Nb(100) on a Ca4P2O(001) substrate was studied in r²SCAN+rVV10 with HSE06 band edges (remark: this method failed a lab check: a barrier's change between two metals on one substrate), where its electron barrier equals -0.129 eV and its hole barrier equals 2.16 eV.
the V2AlC(0001)/cubic GaN(110) interface was studied in r²SCAN+rVV10 (remark: this method failed a lab check: work of separation), where its work of separation equals 3.50 J/m².
Within DFT-r2SCAN, monoclinic Sc6N5 [C2/m, #12] is found to have a shear modulus of 137 GPa and a Young's modulus of 325 GPa.
the RbAlF4(100)/4H SiC(10-10) interface, coincidence cell 2 was studied in r²SCAN+rVV10, where its work of separation equals 1.16 J/m², its shortest distance across equals 1.67 Å and its interface dipole equals -2.48 eV.